DFT results

- C8H4As2 (P2_1/c): HSE06+D3 min. H–1NN distance 1.082 angstrom, largest H–ligand distance in the first coordination shell 1.083 angstrom